Calculated properties

HSE12s run on (001) orthorhombic CaCuO₂ surface (space group Cmcm), slab thickness = 3.8 Å finished: calculated smallest direct gap = 1.481 eV
HISS run on orthorhombic SrO₂ (space group Immm) finished: calculated smallest direct gap = 5.469 eV
HISS+SOC run on (010) monoclinic MgSbSe₂Br surface (space group C2/m), slab thickness = 7.9 Å finished: calculated smallest direct gap = 2.671 eV
DFT-HSE06 run on (11-20) 2H-YCuO₂ surface (space group P6₃/mmc), slab thickness = 5.3 Å finished: calculated smallest direct gap = 3.153 eV
DFT-HSE06 run on (001) tetragonal SrCrO₄ surface (space group I4₁/a), slab thickness = 12.3 Å finished: calculated smallest direct gap = 3.983 eV
HISS+SOC run on In2TeS4 (space group I4/m), (100) surface, 14.5 Å film finished: calculated smallest direct gap = 2.866 eV
DFT-HSE06 run on (100) orthorhombic Cd₃Zn₂S₅ surface (space group Imm2), slab thickness = 7.9 Å finished: calculated smallest direct gap = 2.924 eV
DFT-PBEsol run on GaAl4N2As3 (space group R3m), (11-20) surface, 5.5 Å film (remark: doubtful: the cells may differ in a second way, such as a distortion that only some of them made, so their differences needn't come from the stated change) finished: calculated smallest direct gap = 0.466 eV
DFT-HSE06 run on InAl2P2As (space group I-4m2) finished: calculated smallest direct gap = 2.483 eV
HSE12s run on tetragonal K₂CdSnS₄ (space group I-42m) finished: calculated smallest direct gap = 3.369 eV
DFT-r2SCAN run on (010) orthorhombic Ag₂SiSe₃ surface (space group Cmc2₁), slab thickness = 10.8 Å finished: calculated smallest direct gap = 1.608 eV
DFT-HSE06 run on (010) monoclinic K₂SrZn₂S₄ surface (space group C2/m), slab thickness = 6.0 Å finished: calculated smallest direct gap = 2.613 eV
DFT-HSE06 run on (111) cubic Fr₂PdBr₆ surface (space group Fm-3m), slab thickness = 18.6 Å finished: calculated smallest direct gap = 2.010 eV
HSEsol run on (001) tetragonal ZnSe surface (space group P4₂/mnm), slab thickness = 12.0 Å finished: calculated smallest direct gap = 2.823 eV [experiment: bulk ZnSe (F-43m): band gap 2.8 eV (bulk)]
HSE06+D3(BJ) run on rhombohedral TiCl₂ (space group R3m), atomically thin sheet, N = 2 layers finished: calculated smallest direct gap = 1.522 eV, hole mass (harmonic mean over directions) = 0.455 m_e
DFT-r2SCAN run on orthorhombic ScSbTe (space group Pnma) (remark: doubtful: the gap is so narrow that the bands may be crossed or inverted) finished: calculated smallest direct gap = 0.517 eV